DFT results

LuPtGa in Pnma, #62 (r2SCAN structure, axes b < a < c) was studied in HSE06 + Boltzmann transport with a constant mean free path (remark: the same calculation in r2SCAN missed its lab check; so anisotropic that a polycrystal's value can lie far from the mean), where its effective carrier density derived from the magnitude of the averaged Hall coefficient at 295 K equals 7.54 ×10²² cm⁻³ and its 295 K Hall mobility per nm of MFP equals 0.567 cm² V⁻¹ s⁻¹. Within B3LYP-D4/C-PCM with 12 explicit outer waters, [B(HO2)2(OH)2]⁻ in aqueous solution (tetrahedral, singlet, ligand bound by 2 O, protonated at O ×2; ligand, in any protonation state: peroxide) is found to have an average B–O(ligand) bond length of 1.495 angstrom, an average B–O(hydroxide) bond length of 1.456 angstrom, a count of donated hydrogen bonds to outer-sphere water of 4 and a number of H-bonds accepted from outer-shell waters of 8. Within scalar-relativistic LDA, an isolated pair of neutral B and In atoms (lowest electronic state found, classical scattering by the repulsive part of the potential, by centre-of-mass energy) (remark: not checked against measurements) is found to have a momentum transfer cross-section σmt at a collision energy of 100 eV of 2.53 Å², a momentum transfer cross-section σmt at a collision energy of 300 eV of 1.43 Å², a momentum transfer cross-section σmt at a collision energy of 1000 eV of 0.668 Å² and a momentum transfer cross-section σmt at a collision energy of 3000 eV of 0.284 Å². Within PBEsol ΔSCF on r2SCAN+rVV10 geometries, a surface Al atom (bonded to 6 Ru and 4 Al, and to Si of the adsorbate; 0.1 Å above the adsorbate-free surface's top heavy atom) beside intact adsorbed SiI4 on clean RuAl(110) surface (coverage 1.00 per nm²) (remark: its lab check passed, but had no case like this; at best metastable, as a reacted form is lower) is found to have an Al 2p3/2 binding energy shift relative to the substrate peak of 0.31 eV.